DFT results

Task: estimate the DD-PBE0 on HSE06 geometries result for an yttrium-for-aluminum substitution adjacent to an yttrium-for-aluminum substitution in corundum (Al2O3) (charge +1, spin 1/2, about C1 symmetry, nucleus: Y with 9 O at 2.03 to 2.88 Å, part of the defect, 2.51 Å from the atom with the most spin) (remark: the isotropic part lacks core polarization).
Answer: ⁸⁹Y isotropic hyperfine coupling constant 8.06 MHz and axial component b of the ⁸⁹Y hyperfine tensor (where A∥ = a + 2b) -0.89 MHz

Task: estimate the r2SCAN on HSE06 geometries result for an aluminum-for-yttrium substitution in cubic Y2O3 (Ia-3) (charge +1, spin 1/2, on the Y site with 6 O at a mean 2.28 Å, about C1 symmetry, nucleus: Y with 6 O at 2.23 to 2.39 Å, 2.23 Å from the atom with the most spin) (remark: the isotropic part lacks core polarization).
Answer: ⁸⁹Y isotropic hyperfine coupling constant 8.80 MHz and axial component b of the ⁸⁹Y hyperfine tensor (where A∥ = a + 2b) 0.21 MHz

Q: What does PBEsol on HSE06 geometries give for an yttrium-for-aluminum substitution adjacent to a missing nitrogen atom in wurtzite AlN (charge 0, spin 1/2, about Cs symmetry, nucleus: Y with 4 N at 2.16 to 2.85 Å, part of the defect and with the most spin) (remark: hardly checked against measurements for such a metal; the orbital term is left out, and may be large; the isotropic part lacks core polarization)?
A: The ⁸⁹Y isotropic hyperfine coupling constant is -4.41 MHz and the axial component b of the ⁸⁹Y hyperfine tensor (where A∥ = a + 2b) is -6.31 MHz.